HSE06 predicts that orthorhombic F3Hf2N3Pb2 (Pmmm, No. 47) (under an applied pressure of 12 GPa) has a calculated band gap of 0.2 eV. LDA (VWN) gives Sn2Ge2SSe3 (Pm) (+2.4% uniaxial strain along [100]) (remark: doubtful: the k-points may have missed a band edge, or a crossing of bands) a calculated band gap of 0.6 eV. PBEsol gives cubic CoCuPbRe (F-43m, No. 216) a calculated band gap of 0.0 eV. GW (G0W0@PBE) predicts that ScAlO3 (R3c) has a calculated band gap of 7.4 eV. PBEsol gives BrCsI2Sn perovskite (P4/mmm, No. 123) ((001) biaxial strain, ε = -0.75%) (remark: doubtful: the gap is so narrow that the bands may be crossed or inverted) a calculated band gap of 0.1 eV. Experiment gives unstrained BrCsI2Sn (phase not stated) an optical gap of 1.37 eV (Tauc plot). r2SCAN predicts that orthorhombic GeO6Si2 (C222, No. 21) has a calculated band gap of 5.1 eV. r2SCAN predicts that orthorhombic O5TaV (Cmcm, No. 63) has a calculated band gap of 1.3 eV. mBJ predicts that orthorhombic ordered In0.75Al0.25Sb (Amm2, No. 38) has a calculated band gap of 0.4 eV. PBE0@PBE gives rhombohedral Al2LaO6Y (R32, No. 155) a calculated band gap of 7.4 eV. PBE gives orthorhombic GaIn2P3 (Imm2, No. 44) (-1.6% [010] uniaxial strain) a calculated band gap of 1.0 eV. PBE gives MnP-type PtGe (Pnma) (-2% uniaxial strain along [010]) a calculated band gap of 0.0 eV. In the lab, unstrained PtGe (B31, Pnma) shows a band gap of 0 eV (a metal, no gap). PBE predicts that Mg2CdZnTe4 (P3m1) has a calculated band gap of 1.2 eV.